First-principles data

Ge(110), with one H on each top Ge atom, etch step (*Ge)(*GeH)2GeF + H2O(g) → (*Ge)(*GeH)GeF(OH) + *GeH2 (H2O breaking the Ge-Ge chain bond), 1.36 nm² cell
functional: transition-state theory on r²SCAN+rVV10
remark: this method missed its lab check on barriers
log10 of the rate of crossing the barrier in s⁻¹ (from the gas at 1 Torr, per free site, 25 °C): -22.9
log10 of the rate of crossing the barrier in s⁻¹ (from the gas at 1 Torr, per free site, 250 °C): -12.0
log10 of the rate of crossing the barrier in s⁻¹ (from the gas at 1 Torr, per free site, 600 °C): -6.1
log10 of the rate constant of crossing the barrier in s⁻¹ (from the adsorbed state, 25 °C): -18.0
log10 of the rate constant of crossing the barrier in s⁻¹ (from the adsorbed state, 250 °C): -5.4
log10 of the rate constant of crossing the barrier in s⁻¹ (from the adsorbed state, 600 °C): 1.3

Si(001)-2x1:Cl, reaction H(g) + Cl* → HCl(g) (abstraction by a radical) at a surface Ge atom next to Si, 2.36 nm² cell
functional: transition-state theory on HSE06-D3(BJ)//r²SCAN+rVV10 with a CCSD(T) cluster correction
remark: r2SCAN+rVV10 missed its lab check on barriers
log10 of the rate of crossing the barrier in s⁻¹ (from the gas at 1 Torr, per free site, 400 °C): 4.2
log10 of the rate of crossing the barrier in s⁻¹ (from the gas at 1 Torr, per free site, 600 °C): 4.7
log10 of the rate of crossing the barrier in s⁻¹ (from the gas at 1 Torr, per free site, 800 °C): 5.0
log10 of the rate of crossing the barrier in s⁻¹ (from the gas at 1 Torr, per free site, 1000 °C): 5.2

Cl-covered Si(110), reaction SiH3(g) + Cl* → SiH3Cl(g) (abstraction by a radical) at a surface Si atom, 1.25 nm² cell
functional: transition-state theory on RPBE//r²SCAN+rVV10
remark: r2SCAN+rVV10 missed its lab check on barriers; a barrierless path may exist; includes the strain of a crowded layer
log10 of the rate of crossing the barrier in s⁻¹ (from the gas at 1 Torr, per free site, 400 °C): 2.3
log10 of the rate of crossing the barrier in s⁻¹ (from the gas at 1 Torr, per free site, 600 °C): 2.8
log10 of the rate of crossing the barrier in s⁻¹ (from the gas at 1 Torr, per free site, 800 °C): 3.2
log10 of the rate of crossing the barrier in s⁻¹ (from the gas at 1 Torr, per free site, 1000 °C): 3.4

amorphous SiO2 with 4.1 Si-CH3 per nm², etch step (*O)3Si(CH3) + HF(g) → (*O)2SiF(CH3) + *OH (HF breaking the Si-O back bond), at the Si that starts bonded to O at 1.62, O at 1.64, O at 1.67 and C at 1.85 Å, whose 1.62 Å bond breaks, 1.45 nm² cell
functional: transition-state theory on RPBE//r²SCAN+rVV10
remark: r2SCAN+rVV10 missed its lab check on barriers; may include the release of crowding strain; one patch of a glass that a learned potential made; one site of one small amorphous model
log10 of the rate of crossing the barrier in s⁻¹ (from the gas at 1 Torr, per free site, 25 °C): -15.2
log10 of the rate of crossing the barrier in s⁻¹ (from the gas at 1 Torr, per free site, 250 °C): -7.7
log10 of the rate of crossing the barrier in s⁻¹ (from the gas at 1 Torr, per free site, 600 °C): -3.6
log10 of the rate constant of crossing the barrier in s⁻¹ (from the adsorbed state, 25 °C): -8.3